DFT results

Within r2SCAN, Ag2InGaS4 (C2/m, No. 12) is found to have an a-axis length of 6.436 Å, a lattice constant b of 3.717 Å, a c of 14.82 Å, a theoretical density of 4.950 g/cm3, an average nearest-neighbor distance of 2.394 Å and an average bond length from In to its 6 closest atoms of 2.588 Å.
Rh substituting for W in delta-WN (P-6m2) (1 in 18) was studied in r2SCAN, where its DOS within ~0.4 eV of EF equals 0.430 states/eV per atom.
The (101) face of Mg4GaSn5 (P4/mmm, No. 123) (9.9-Å-thick slab) was studied in PBEsol, where its E_vac − EF equals 3.79 eV.
Ni3PtAg5 (Imm2) was studied in HSE06, where its computed energy gap equals 0.00 eV.
Ca2Pt4Al3Si (P-4m2, No. 115) was studied in TM, where its DOS within ~0.4 eV of EF equals 0.471 states/eV per atom.
O substituting for N (O_{N}) (next to 6 Ti) in Ti5Hf2C2N5 (P-1, No. 2) (site fraction 1/10) was studied in r2SCAN, where its a-axis length equals 3.098 Å, its lattice constant b equals 6.896 Å, its c equals 7.536 Å, its mean dopant–neighbour distance over the 6 closest atoms equals 2.228 Å and its change in cell volume per atom equals 0.143 %.
The (11-20) face of SrZnGa (P63/mmc, No. 194) (4.5-Å-thick slab) was studied in r2SCAN (remark: doubtful), where its E_vac − EF equals 3.06 eV.
Sn substituting for In (Sn_{In}) in Ba2SrIn (P4/mmm, No. 123) (25% Sn substitution) was studied in HSE06, where its DOS within ~0.4 eV of EF equals 0.850 states/eV per atom.
Zr2MnRh (P4/mmm, No. 123) was studied in PBEsol+DMFT, where its long-time d-shell moment in the paramagnet (maximum over sites) equals 0.110 μ_B, its maximum instantaneous local moment of a d shell equals 1.792 μ_B and its ratio of the quasiparticle effective mass to the band mass equals 1.141.
Na2MoCl4F2 (C2/m, No. 12) was studied in r2SCAN, where its nearest-neighbor distance averaged over F atoms equals 1.970 Å and its nearest-neighbor distance averaged over Cl atoms equals 2.386 Å.
Within HSE06, KBr3 (R-3m, No. 166) is found to have a computed maximum gap around the Fermi energy of 3.224 eV and a computed HOMO-LUMO gap of 3.224 eV.
Within r2SCAN, the (10-10) face of MnAl5 (P6322, No. 182) (8.2-Å-thick slab) (remark: doubtful: it includes the strain energy of another functional's geometry) is found to have a surface energy σ of 1.69 J/m².
S substituting for O (S_{O}) in GeCu2O4 (C2/c, No. 15) (site fraction 1/16) was studied in HSE06, where its computed maximum gap around the Fermi energy equals 2.427 eV, its computed HOMO-LUMO gap equals 2.427 eV, its total spin moment per cell equals 0.000 μ_B and its maximum atom-resolved spin moment equals 0.762 μ_B.
Within r2SCAN+D3(BJ)-ATM+SOC, a neutral missing S atom (V_{S}) (site 1 of 5) in W3Mo2S5Se5 (Cm, No. 8) (30-atom supercell, elemental reference states) (remark: doubtful: it includes the strain energy of another functional's geometry) is found to have a formation energy E_f of 3.31 eV.
Within LDA, LiLuNiGe (F-43m) is found to have an electron effective mass of 0.55 mₑ.
Within TASK, the (110) face of RbPS3 (Immm, No. 71) (10.7-Å-thick slab) is found to have a computed energy gap of 2.92 eV.